Calculated properties

hexagonal Y27SiB53 [P-6m2] / r2SCAN meta-GGA / net moment: 0.00 μB/atom
orthorhombic Y3AsSe2 [Immm] / r²SCAN+rVV10 / shear modulus: 49 GPa / Young's modulus: 124 GPa
hexagonal Lu4AlN3 [P6_3/mmc] / r2SCAN meta-GGA / density: 10.10 g/cm³ / energy above competing phases: 65 meV/atom / cohesive energy: 6.01 eV/atom / states at Fermi level: 0.23 per eV per atom
monoclinic Ag16Hg8Sn7MoSe32 [Cm] / r²SCAN+rVV10 (remark: the magnetic order is undecided) / net moment: 0.03 μB/atom
tetragonal MnFeGa2 [P4/mmm] / r2SCAN meta-GGA / density: 7.72 g/cm³ / energy above competing phases: 1 meV/atom / cohesive energy: 3.57 eV/atom / states at Fermi level: 0.44 per eV per atom
Ni13Pt2 [P-1] / r2SCAN meta-GGA / bulk modulus: 203 GPa
orthorhombic YSc2Si4 [Cmcm] / r2SCAN meta-GGA / energy of formation: -0.70 eV/atom
tetragonal NaPt4Ga2 [P4_2/mnm], (100)-oriented surface / r2SCAN meta-GGA / surface energy: 1.30 J/m2
monoclinic ZnTiNb2O8 [P2] / HSE06 hybrid DFT / calculated band gap: 4.19 eV
vanadium aluminum carbide MAX phase, (0001)-oriented surface, sites: 1 / RPA, on RPBE's structures / adsorption energy of H in the RPA: -1.09 eV / adsorption energy of N in the RPA: -2.19 eV / adsorption energy of H less that of N in the RPA: 1.11 eV
tetragonal Sc2GeSe [I4_1/amd] / HSE06 hybrid DFT / calculated band gap: 0.00 eV
cubic MoGe63 [P-43m] / r2SCAN meta-GGA / bulk modulus: 71 GPa
BiZr4Te3 [P-6m2], (10-10) surface / r²SCAN+D4 / surface energy: 0.90 J/m2
tetragonal La4In2O [I4/mmm], (112)-oriented surface / r²SCAN+rVV10 / surface energy: 0.94 J/m2
monoclinic Pd4AuB [C2/m], (110)-oriented surface / r2SCAN meta-GGA / surface energy: 1.53 J/m2
Sr2SiO4 [Pnma], (301) surface / r2SCAN meta-GGA / ionization energy: 4.77 eV
Ba2Lu2O5 [Pbam] / r²SCAN, averaged at 300 K, over all directions / mean hole mass: 6.39 mₑ
orthorhombic ZrRhP [Pnma], (013)-oriented surface / r2SCAN meta-GGA / work function: 3.87 eV
monoclinic CdZn2Te3 [Cc] / HSE06 hybrid DFT / energy of formation: -0.60 eV/atom
monoclinic Ti2VO5 [C2/c] / r²SCAN+U / lead of parallel spins over the best other order: -3.9 meV per magnetic atom
tetragonal KInTe2 [I4/mcm], (301)-oriented surface / r²SCAN+rVV10 / surface energy: 0.38 J/m2
orthorhombic Rb2Ag2ZrSe4 [C222] / r²SCAN+rVV10 / energy of the cheapest swap of two unlike atoms: 2.10 eV
monoclinic CaLaMgTaO6 [Pc] / r²SCAN+rVV10 / density-of-states mass of the electrons: 2.38 mₑ / density-of-states mass of the holes: 12.95 mₑ / electrons' least distance to the next band, among the states near their edge: 0.15 eV / electron mass in the lightest direction: 1.88 mₑ / electron mass in the heaviest direction: 4.99 mₑ / distance from the electrons' edge to the other spin's: 0.00 eV
tetragonal InS (indium monosulfide) [I4/mmm], As at an interstitial site (As_i) / a hydrogen-like model (on r²SCAN's band mass) (remark: a hydrogen-like estimate) / defect's donor level, below the conduction-band bottom: 0.00 eV